Computed values

PBEsol on r2SCAN+rVV10 geometries gives a vacancy–impurity pair (Al vacancy, O on the N site) at the 180° (213̄0) domain wall in wurtzite-phase AlN (an IDB* with a kink every 2½ cells, whose step moves those kinks, charge -2, defect at (0.333, 0.667, 0) and (0.333, 0.667, -0.5) of the non-polar parent's cell, one defect per 82 Å² of wall) (remark: not checked against measurements; the defect partly reverses its neighbours; a well on the path isn't counted; uncorrected for its images' field, which can attract the wall) a largest overall uphill energy for the domain wall to get past the defect, easier of the two directions of 1.340 eV and a highest overall energy barrier for domain-wall motion past the defect in the harder direction of 2.051 eV.
scalar-relativistic CCSD(T) predicts that an isolated pair of neutral Co and Hf atoms (lowest electronic state found, relative to the separate atoms) (remark: not checked against measurements; lacks spin-orbit coupling, which matters here; less sure, as one determinant describes the pair poorly) has an interatomic potential energy U(r) at r = 1 Å of 121.5 eV, an interatomic potential energy U(r) at r = 1.1 Å of 70.40 eV, an interatomic potential energy U(r) at r = 1.2 Å of 40.00 eV, an interatomic potential energy U(r) at r = 1.8 Å of -1.704 eV and an interatomic potential energy U(r) at r = 2 Å of -2.551 eV.
r2SCAN+rVV10 on rescaled rev-vdW-DF2 geometries predicts that nitrogen incorporated at one Si lattice site 0.5 Å beneath the Si-terminated (112) surface of WSi₂ (tetragonal) (N relaxes off the site) (remark: the same calculation in rev-vdW-DF2 missed its lab check on pure metals) has a substitution energy of N for Si (N referenced to gas-phase NH₃ minus 3/2 H₂, Si to solid Si) of 2.08 eV and a segregation energy E_seg with respect to the same type of site at a depth of 4.4 Å (negative if this site is favoured) of -2.23 eV.
PBE0-D3(BJ)//ωB97X-D3(BJ) predicts that the vapor-phase reaction of the acetylacetonate complex Rh(acac) with Si₂H₆ yielding Rh(SiH₃)₂(acac) (acac: acetylacetonate) (remark: the same calculation in ωB97M-V missed its lab check on transition metals' reaction enthalpies; a ground state's spin is unsure; a species has a lower, rearranged form; the bond is only partly broken in the product) has a 298 K reaction enthalpy of -232.4 kJ mol⁻¹.
r2SCAN + Boltzmann transport with a constant mean free path gives AuAl (space group P21/m) (r2SCAN structure, axes b < a < c) (remark: not checked against measurements) an orbital contribution to the transverse MR ratio (3-axis avg., B·λ = 100 T·nm) of 2.1 %, an orbital contribution to the transverse MR ratio (3-axis avg., B·λ = 1000 T·nm) of 45 %, a relative resistivity change from orbital motion in a longitudinal magnetic field, averaged over three axes at Bℓ = 100 T nm of 0.72 % and a relative resistivity change from orbital motion in a longitudinal magnetic field, averaged over three axes at Bℓ = 1000 T nm of 15 %.
r2SCAN + T-matrix and Boltzmann transport predicts that Y on C's site in 4H-SiC (space group P63mc) (4H polytype, quasi-cubic (k) C site, charge +2, 1 unpaired electron, Y relaxed off the site, no free-carrier scattering, 1e20 defects/cm³, averaged over directions) (remark: this method missed its lab check on dopants that give free carriers; the defect's scattering is probably a little low; leaves out scattering by the defect's spin or reorientation) has a phonon thermal conductivity at room temperature with defect-induced force-constant changes but no mass difference of 165 W/(m K).
r2SCAN predicts that crystalline InGaZnO₄ (R3m) at a substitutional Nb doping level of 3.1×10²¹/cm³ (Ga-site fraction 25%) (crystal with Ga and Zn in separate layers, periodic array of neutral dopants, at the undoped r2SCAN lattice, site symmetry m, no spin-orbit coupling) (remark: not checked against measurements; another form is close in energy, and other methods may prefer it; dopant states pin the Fermi level, so the carrier count is an estimate) has a mean energy of the lowest majority-spin Nb d level in the conduction band (above the valence band edge) of 2.85 eV, a bottom of the lowest majority-spin Nb d level in the conduction band (above the valence band edge) of 2.77 eV, a top of the lowest majority-spin Nb d level in the conduction band (above the valence band edge) of 2.95 eV, a lowest majority-spin Nb d-level occupancy in the CB of 100 % and a share on Nb of the lowest majority-spin Nb d level in the conduction band of 75 %.
B2GP-PLYP-D3(BJ)//ωB97X-D3(BJ) predicts that the gas-phase dissociative electron attachment e⁻ + GeCl2I → GeClI + Cl⁻ (remark: not checked against measurements) has a thermodynamic threshold energy at 0 K of -1.44 eV.